According to PBEsol, Sc2O2Se (P-3m1, #164) has an electron effective mass m* of 0.74 m₀.
At the MS1 level, Sc2InAl2N5 (I4mm) shows an electron effective mass m* of 0.36 m₀.
At the TASK level, NaK3TiS4 (P-43m) (remark: doubtful) shows an electron effective mass m* of 4.88 m₀.
At the r2SCAN level, ordered GaTa0.5Nb0.5O4 (Cm, #8) (remark: doubtful) shows an electron effective mass m* of 1.80 m₀.
According to r2SCAN, Tl3FBr2 (Immm) has an electron effective mass m* of 0.33 m₀.
According to PBEsol, Ca2S3O3 (C2, #5) has an electron effective mass m* of 0.61 m₀.
At the r2SCAN level, ordered Cd0.6Zn0.4Se0.8Te0.2 (Imm2, #44) shows an electron effective mass m* of 0.10 m₀.
According to vdW-DF-C09, ordered WSeS0.5Te0.5 (Cm, #8) has an electron effective mass m* of 0.43 m₀.
At the PBEsol level, InCu2BSe4 (I-4, #82) shows an electron effective mass m* of 0.08 m₀.
According to PBEsol, Li2RbF3 (I4/mmm, #139) has an electron effective mass m* of 0.56 m₀.
According to LDA, GaNaS2 (P-3m1, #164) has an electron effective mass m* of 0.44 m₀.
According to mBEEF, SnCdMgSe2S (Cm, #8) (remark: doubtful) has an electron effective mass m* of 0.26 m₀.
At the LDA level, Y2Se3 (P21/m, #11) (remark: doubtful) shows an electron effective mass m* of 0.47 m₀.
According to rVV10, InAuTe2 (P1, #1) (remark: doubtful: the gap is so narrow that the bands may be inverted) has an electron effective mass m* of 0.23 m₀.
According to PBEsol, Cs3TeO4F (P-43m, #215) has an electron effective mass m* of 0.73 m₀.
At the LMBJ level, K4TlF5 (I4) (remark: doubtful) shows an electron effective mass m* of 1.20 m₀.